Simulation summary

Crystal & Symmetry & Case & Functional & Remark & Result \\
\hline
tetragonal Rh3NiZn4 & P4/mmm & - & HISS & - & N(E) within ~0.4 eV of E_F 0.300 states/eV per atom; G_H 85.72 GPa; E_VRH 222.6 GPa; single-crystal elastic constant C11 260.3 GPa; single-crystal elastic constant C12 145.8 GPa; single-crystal elastic constant C13 144.4 GPa \\
orthorhombic InTiF5 & Imm2 & - & DFT (PBEsol) & doubtful & directionally averaged hole effective mass (harmonic mean) 0.871 m0 \\
AuCu2 & P63/mmc & Ag substituting for Au, 25% Ag & WC & - & N(E) within ~0.4 eV of E_F 0.320 states/eV per atom \\
rhombohedral CaBiO3 & R3 & Na_Ca (site 2 of 2), 25% Na-doped & DFT (r2SCAN) & - & cell length a 5.843 Å; lattice constant c 14.85 Å; mean dopant–neighbour distance over the 6 closest atoms 2.403 Å; relative change in volume per atom -1.160 % \\
tetragonal PdCo2Ge2 & P4/mbm & - & PET-OMat-S (machine-learned potential) & - & bulk elastic modulus 170 GPa \\
RhTeBr & - & neutral Te_Br in a sheet, 36 atoms per supercell & DFT (PBEsol) & doubtful & electron work function 5.5 eV \\
orthorhombic Fe3Al2 (010) surface & Fdd2 & 12.3 Å thick & HISS & doubtful: the cells may differ in a second way, such as a distortion that only some of them made, so their differences needn't come from the stated change & electron work function 4.4 eV \\
LiLa2FeO6 & R-3 & Pt substituting for Li, 1 in 4 & PBEsol+SOC & not the ground state; doubtful: the moment doesn't fit the electron count, so bands are partly filled on this k-mesh & total spin moment m_s of the cell 14.57 μB; highest spin magnetic moment among all atomic sites 3.028 μB; largest absolute orbital contribution to an atom's magnetic moment 0.018 μB \\